First-principles data

crystal, space group, system, functional, energy relative to the P2 ordering with 75% unlike pairs [meV atom⁻¹]
ordered ScTa0.5Nb0.5O4, P2, P2 order with 50% unlike pairs, MACE-MPA-0 (machine-learned potential), 43.16